DFT results

| crystal | symmetry | functional | mean atoms-in-molecules (AIM) basin volume for Rb [Å3] | mean atoms-in-molecules (AIM) basin volume for K [Å3] | mean atoms-in-molecules (AIM) basin volume for Np [Å3] | mean atoms-in-molecules (AIM) basin volume for S [Å3] |
|---|---|---|---|---|---|---|
| Rb3K2NpS6 | C2/m | r²SCAN+rVV10 | 29.3 | 21.1 | 16.7 | 35.5 |